DFT results

- ZnBa2O3 (No. 62): r²SCAN+U, scaled to measurement (remark: relaxed in a mixed state, so perhaps too high) Eem(Mn²⁺) from r²SCAN+U 2.15 eV